Pb₂Al₂Si₂O₉ in Pbcn, #60 by r2SCAN → NN Si–O separation 1.61 Å, NN Al–O separation 1.85 Å, NN Pb–O separation 2.38 Å
C12H22Au2Cl6F4P2 in C2/m by r²SCAN+rVV10 → dE_g/dP -81.0 meV/GPa, computed dE_g/d ln V 0.99 eV, computed hydrostatic deformation potential of the lowest direct gap (dE/d ln V) 0.99 eV, incompressibility K 12.2 GPa